rev-vdW-DF2 gives a neutral sulfur-on-molybdenum antisite defect in NbMoS2Se2 in P-6m2, #187 (24-site supercell, all Δμ = 0 relative to the elemental phases) a formation energy of 4.33 eV.
r²SCAN predicts that a neutral selenium monovacancy (site 5 of 7) in Cd7HgSe7Te in P3m1, #156 (48-site supercell, all Δμ = 0 relative to the elemental phases) has a formation energy of 3.23 eV.
HSE predicts that a neutral Sn vacancy (next to 2 Ag, 1 Au and 3 Pd) in Pd2AuAgSn4 in P2/m (32-atom cell, from the pure elements) (remark: doubtful: it includes the strain energy of another functional's geometry) has a formation energy of 1.65 eV.
PET-OMat-S (machine-learned potential) gives a neutral palladium-on-iron antisite defect in WFePd6 in P4/mmm, #123 (32-site supercell, all Δμ = 0 relative to the elemental phases) a formation energy of -0.40 eV.